Q: What does vdW-DF-cx give for Ga substituting for Sn (next to 5 S and 1 Se) in SnSSe in P1 (1 in 8) (remark: doubtful: it includes the strain energy of another functional's geometry)?
A: The ΔE_sub is 0.65 eV.

Task: estimate the PET-OMAD-S+D3(BJ) (machine-learned potential) result for Ge_Ga in ordered In0.5Ga0.5S in R3m (1 in 7).
Answer: ΔE_sub 1.30 eV

Task: estimate the PET-MAD-S 1.6 (machine-learned potential) result for Al substituting for Si (site 1 of 5) in SnGeSi14 in P-42m (1 in 28).
Answer: ΔE_sub 0.51 eV

Task: estimate the GGA-PBEsol result for Si_N (next to 1 In and 5 Sc) in scandium indium nitride (Sc5InN6) in C2/m (1 in 12).
Answer: ΔE_sub 6.39 eV

Q: What does PET-OMAD-S (machine-learned potential) give for Sn_Si in orthorhombic platinum silicide (1 in 16)?
A: The ΔE_sub is 0.82 eV.

Task: estimate the PET-OMAD-S+D3(BJ) (machine-learned potential) result for As_Se (site 3 of 4) in ordered InTe0.5Se0.5 in P1 (1 in 8).
Answer: ΔE_sub 1.01 eV

Task: estimate the PET-OMat-S (machine-learned potential) result for Mn_Ti in titanium niobium hydride (TiNbH4) in R-3m (1 in 4).
Answer: ΔE_sub 1.66 eV

Task: estimate the GGA-PBEsol result for C_N in molybdenum mononitride in P63/mmc (1 in 16).
Answer: ΔE_sub 0.63 eV

Task: estimate the PET-OMat-S+D3(BJ) (machine-learned potential) result for Sn_W in WSeTe in P63mc (under -1.5% of biaxial strain in the (0001) plane, 1 in 8).
Answer: ΔE_sub 3.11 eV

Task: estimate the GGA-PBE result for P_As (next to 4 Ga) in ordered Ga0.75Al0.25As in Amm2 (1 in 16).
Answer: ΔE_sub -0.10 eV

Task: estimate the PET-MAD-S 1.6 (machine-learned potential) result for Bi_Nb in tantalum niobium nitride (TaNb2N3) in P-6m2 (under +1.5% of biaxial strain in the (0001) plane, 1 in 8).
Answer: ΔE_sub 6.38 eV

Q: What does GGA-PBEsol give for Sn_As in Y2AsBr3 in P4/mmm (1 in 4)?
A: The ΔE_sub is 1.10 eV.

Q: What does GGA-PBE give for Ge_As (site 1 of 4) in niobium molybdenum arsenide (NbMo3As4) in Pm (under -1% of biaxial strain in the (001) plane (on the ordered crystal's own axes), 1 in 16) (remark: doubtful: it includes the strain energy of another functional's geometry)?
A: The ΔE_sub is 0.37 eV.

Q: What does GGA-PBE give for Mo substituting for Zr in ZrTaB4 in P6/mmm (1 in 4) (remark: doubtful: it includes the strain energy of another functional's geometry)?
A: The ΔE_sub is 2.36 eV.

Q: What does GGA-PBE give for Al_Sn in L21 VCo2Sn (1 in 8)?
A: The ΔE_sub is -1.37 eV.

Task: estimate the RPBE result for C_N (site 1 of 3) in yttrium scandium nitride (YSc4N5) in R-3m (1 in 15) (remark: doubtful: it includes the strain energy of another functional's geometry).
Answer: ΔE_sub 3.90 eV